Sb substituting for Si at the coincidence interface of tetragonal MoSi2(110) with bcc Ta(110) (one solute atom per 1.06 nm², matched at 3:7 surface cells, rotated by 24.7°, Ta strained by 1.4% and -3.1%) was studied in r2SCAN meta-GGA (remark: not checked against measurements; an idealized interface, with no sites tried inside the Ta; the conductor would break within itself first), where its EFS^seg, bulk MoSi2 substitutional site to MoSi2 fracture surface (negative if bound) equals -2.60 eV.
Within HSE06 hybrid DFT, an adsorbed K adatom on a free-standing pentagonal PdSe2 sheet one layer thick (remark: a hybrid suits the metal reservoir poorly; not checked against measurements) is found to have a zero-charge defect formation energy, bcc potassium metal reservoir of -0.88 eV.
Within rev-vdW-DF2//r2SCAN+rVV10, the reaction O-H* + Sn(NMe2)4 → O-Sn(NMe2)3* + HNMe2 (first ligand exchange) on hydroxylated m-ZrO2(-111) (2.3 terminal OH, 2.3 bridging OH and 2.3 H2O per nm²) (1.33 nm² supercell) (remark: not checked against measurements) is found to have a binding energy before reaction (negative if bound) of -1.08 eV, a reaction energy with both reactants and products at infinite separation of -0.25 eV, a best-site reaction energy including product desorption, from separated reactants to separated products (best of the sites found) of -1.26 eV, a ΔE_rxn from the separated reactants to the adsorbed products, prior to desorption of -1.14 eV and a desorption energy of the gas-phase product of 0.90 eV.
gaseous Mo(CO)5(SMe2)⁺ (doublet, cation of: pentacarbonyl(dimethyl sulfide)molybdenum) was studied in ωB97X-D3(BJ), where its Hirshfeld charge of the molybdenum atom equals 0.27 e, its least positive Hirshfeld partial charge among the CO ligands equals 0.05 e, its highest sum of the C and O Hirshfeld charges within one carbonyl ligand equals 0.10 e, its net Hirshfeld charge on the coordinated SMe₂ equals 0.37 e, its Hirshfeld ρs(Mo) equals 0.66 and its minimum stockholder (Hirshfeld) spin population summed over C and O of one carbonyl ligand equals 0.02.